{"formula": "Ba4AlFeNb2O12", "sg": "Amm2", "xc": "RPBE", "maximum spin magnetic moment on a single atom [Bohr magnetons]": 3.927}